Simulation summary

According to ωB97X-D3(BJ), gaseous TaCl4Br (name: bromotetrachlorotantalum) has a largest Cl-Ta-Cl angle of 180 degrees.

At the ωB97X-D3(BJ) level, gaseous Ta(vinyl)Cl4 (name: tetrachloro(vinyl)tantalum) shows a largest Cl-Ta-Cl angle of 173 degrees.